At the r2SCAN+rVV10 level, antiparallel bilayer ZrSe2 halfway between the AbC AcB and AbC BaC stackings (at 4 GPa vertical pressure, sites listed from the bottom up, capitals for anions) (remark: not checked against measurements) shows a ΔE (ΔH) relative to AbC AcB stacking of 37.03 meV per unit cell and a vertical separation between the closest atomic planes of neighboring layers of 2.853 Å.
According to HSE, Al incorporated on the Hf sublattice in monoclinic hafnium dioxide in P2_1/c (charge 0, spin 1/2, about C1 symmetry, nucleus: Al with 6 O at 1.85 to 2.10 Å, part of the defect, 2.1 Å from the atom with the most spin) (remark: a lower, rearranged state exists) has a ²⁷Al C_Q of 6.30 MHz, a η_Q of 0.54, a spin-up minus spin-down electron count in the atom's Voronoi cell of -0.007 electrons, an atomic s spin population ρ_s (PAW sphere) of -0.002 electrons, a spin-up minus spin-down p occupation in the atom's PAW sphere of -0.003 electrons and a N_d↑ − N_d↓ in the atom's PAW sphere of -0.001 electrons.
At the r2SCAN+rVV10 level, an M-phase (P21/c) Hf0.5Zr0.5O2 (111) film with 8 layers of metal ions and vacuum on both sides (Hf/Zr/Hf/Zr plane sequence, 4 O replaced per side per 49 Å² cell, with 2 F for every O removed) (remark: not checked against measurements) shows a mean cation–anion bond length in cation layer 1 (numbered from the higher-vacuum-level side) of 2.089 Å, a mean cation–anion bond length in cation layer 2 (numbered from the higher-vacuum-level side) of 2.135 Å, a mean cation–anion bond length in cation layer 3 (numbered from the higher-vacuum-level side) of 2.134 Å, a mean cation–anion bond length in cation layer 4 (numbered from the higher-vacuum-level side) of 2.134 Å, a mean cation–anion bond length in cation layer 5 (numbered from the higher-vacuum-level side) of 2.134 Å and a mean cation–anion bond length in cation layer 6 (numbered from the higher-vacuum-level side) of 2.134 Å.
According to HSE, Be incorporated on the Si sublattice in quartz (silicon dioxide) in P3_221 (M_tot = 0 μ_B at q = 0, M_tot = 1 μ_B at q = -1) (remark: the spin is unsure; a lower electronic state was found; such values missed their lab check) has a Franck–Condon shift d_FC in charge state 0, from the geometry of charge state -1 of 2.06 eV and a Franck–Condon shift d_FC in charge state -1, from the geometry of charge state 0 of 4.85 eV.
According to r²SCAN, an O atom (bonded to 4 Zn; 2.61 Å from the defect) at an O vacancy holding one H (charge -1; as H on metal; the missing O was bonded to 2 Ga and 1 Zn; nearest metals Ga at 1.7 Å, Zn at 1.8 Å, Ga at 2.5 Å, Zn at 3.1 Å and Zn at 3.3 Å) in amorphous Ga-Zn oxide (Ga:Zn = 1:5) (remark: not checked against measurements; a learned potential made the glass; metals trap two of the electrons, and in HSE06 such forms are almost never as stable as charge +1; without the cell's charged background, about 0.2 eV higher per unit of positive charge; with the core hole its sign may differ) has an O 1s XPS binding energy shift (initial-state approximation) referenced to the mean of all O sites in the defect-free film of -0.22 eV and an initial-state O 1s core-level shift (CLS) from the same atom's binding energy in the pristine structure of -0.28 eV.
According to PBE0-D3(BJ)/SMD//B3LYP-D4 with 12 explicit outer waters, the aqueous equilibrium [Co(SO4)(H2O)5] + SO4²⁻ ⇌ [Co(SO4)2(H2O)4]²⁻ + H2O (ligand, in any protonation state: sulfate) (remark: the same calculation in ωB97M-V/SMD missed its lab check; the method's mean absolute error on like measurements is 2.2 log units) has a common logarithm of the equilibrium binding constant at 25 °C of 2.8.
At the r2SCAN-D4//ωB97X-D3(BJ) level, dissociative electron attachment to gas-phase Mo(OH)4 producing Mo(OH)3⁻ and OH (remark: not checked against measurements) shows a thermodynamic energy threshold E_thr at 0 K of 2.95 eV.
According to a collision-limit estimate on PBE0-D3(BJ), the gas-phase reaction PdCl2(tmeda) → PdCl2 + tmeda (tmeda: tetramethylethylenediamine) (remark: not checked against measurements; spin-orbit coupling is treated only roughly) has a maximum possible log10 k∞ at 200 °C, k∞ in s⁻¹ of -13.1, a maximum possible log10 k∞ at 300 °C, k∞ in s⁻¹ of -7.4 and a maximum possible log10 k∞ at 400 °C, k∞ in s⁻¹ of -3.4.